Simulation summary

Cd3PbS2Se2 (I4/mmm) | PBEsol | bulk modulus B_0 70 GPa
PdNiPt4Si3 (Pm, No. 6) | PET-OMat-S (machine-learned potential) | bulk modulus B_0 185 GPa
SnSi6C7 (R3m, No. 160) | GFN1-xTB (tight binding) | bulk modulus B_0 201 GPa
Cu3CdTh8 (P422, No. 89) | SevenNet-0 (machine-learned potential) | bulk modulus B_0 76 GPa